DFT results

## diamond cubic Si (Fd$\bar{3}$m, No. 227), defect pair of a substitutional Bi atom and Cl at an interstitial site, charge 0, C1 but nearly Cs symmetry, local vibrational mode: the only one, mostly of atoms other than the defect's Cl
PBEsol at r²SCAN's lattice results
remark: may depend on the cell's size and k-points
harmonic vibrational wavenumber: 519 cm-1